Simulation summary

* gaseous MoO(OH)I3: ωB97X-D3(BJ) electric dipole moment 1.87 D
* the gas-phase reaction WCl5 + cyclo[OSiH2OSiH2] → W(OSiH2OSiH2Cl)Cl4, second reactant: a molecular model of a siloxane ring of two Si; surface modeled: silica: ωB97X-D3(BJ) activation entropy at 298 K and 1 bar relative to the separated reactants on the doublet surface -168.7 J/(mol K), ZPE(TS) − ΣZPE(isolated reactants) for the doublet path 3.9 kJ mol⁻¹
* Al-doped m-Hf0.5Zr0.5O2 (P21/c), 6.25 cat% Al, with 1.56% compensating O vacancies, in-plane lattice fixed to the polar phase's (111) plane at +2% biaxial strain, most stable orientation of this phase, one Hf15Zr15Al2O63 special quasirandom structure: r2SCAN+rVV10 (remark: not checked against measurements) short lattice constant of the pseudocubic cell 4.950 angstrom, b_pc (a_pc ≤ b_pc ≤ c_pc) 5.109 angstrom, longest pseudocubic axis 5.278 angstrom
* Ga-Zn-O in the amorphous phase (Ga:Zn at. ratio 5:1), Ga atom (with a share of the trapped electrons; neighbours O at 1.91, 1.91 and 1.92 Å; nearest metal Ga at 2.48 Å; 2.0 Å from the defect) at an O vacancy holding one H (charge -1; as H on metal; the missing O was bonded to 3 Ga; nearest metals Ga at 1.3 Å, Ga at 2.0 Å, Ga at 2.4 Å, Ga at 3.0 Å and Ga at 3.5 Å): HSE06 on r2SCAN geometries (remark: such values missed their lab check; a learned potential made the glass; metals trap two of the electrons, and in HSE06 such forms are almost never as stable as charge +1; the sign means little, as η is near 1) ⁷¹Ga quadrupolar coupling constant C_Q 28.7 MHz, quadrupole asymmetry parameter η 0.94